Simulation summary

With PBEsol with the coupling to phonons, with spin-orbit coupling, we obtain for LiSb2Te4 (space group R-3m) a linear specific heat coefficient including spin-orbit effects of 10.12 mJ/(mol K²).